r2SCAN+U predicts that Sr2ScWO6 in P21/c has an energy above the hull (EAH) of 0.0 meV per atom and a crystal density of 6.40 g/cm^3.
r2SCAN with spin–orbit coupling gives AgPS2 in R-3 a valence-band spin splitting Δv of 0.00 meV, a spin-splitting parameter α of the valence band of 0.00 eV Å, a spin-orbit-induced spin splitting in the conduction band of 0.00 meV and a spin-splitting strength α in the conduction band of 0.00 eV Å.
r2SCAN predicts that Th2Cu4GaSi3 in P-4m2 has an interband part of Im ε(ω) at a photon energy of 3 eV of 16 and an interband part of Im ε(ω) at a photon energy of 5 eV of 9.7.
HSE06 predicts that Nb2Rh2InSb in I-42d has a theoretical min. direct gap of 0.86 eV, a theoretical band gap including spin-orbit coupling of 0.81 eV and a theoretical smallest direct gap including spin–orbit coupling (SOC) of 0.81 eV.
r2SCAN predicts that BaTi2TeO8 in C2/m has a nearest-neighbour Ti–O distance of 1.69 angstrom, a nearest-neighbour Te–O distance of 1.89 angstrom and a nearest-neighbour Ba–O distance of 2.78 angstrom.
r2SCAN predicts that Sr6MgAl2 in Immm has a shear modulus of 12.7 GPa, an E-modulus of 31.3 GPa, a lateral contraction ratio ν of 0.23, a crystal density of 2.69 g/cm^3, a bulk modulus of 19.3 GPa and a universal anisotropy index (5G_V/GR + KV/KR − 6) of 0.13.
r2SCAN predicts that ZrSi in Pnma has a lightness in the CIE L*a*b* color space of 75, an a* of 2, a CIELAB b* of 4 and a C* of 4.
r2SCAN with spin–orbit coupling gives AsSe2 in C2 a valence-band spin splitting Δv of 4 meV, a spin-orbit-induced spin splitting in the conduction band of 16 meV and a spin-splitting strength α in the conduction band of 0.25 eV Å.
r2SCAN predicts that Lu3Co in Pnma has a stiffness matrix element C11 of 89.8 GPa, a stiffness matrix element C12 of 42.8 GPa, a stiffness matrix element C13 of 40.4 GPa, a stiffness matrix element C22 of 76.0 GPa, a stiffness matrix element C23 of 50.0 GPa and a stiffness matrix element C33 of 86.3 GPa.
r2SCAN predicts that Zr3IrC in Cmcm has a mean atoms-in-molecules (AIM) charge on Zr of 1.55 e, a mean atoms-in-molecules (AIM) charge on Ir of -2.47 e and a mean atoms-in-molecules (AIM) charge on C of -2.17 e.
r2SCAN+rVV10 predicts that NbBr2Cl2 in Immm has an energy separation ΔE to the next valence band of 0.76 eV.
r2SCAN+U predicts that BaCr2(P2O7)2 in P-1 has a mean Cr spin magnetic moment including the spin polarization it induces of 3 Bohr magnetons.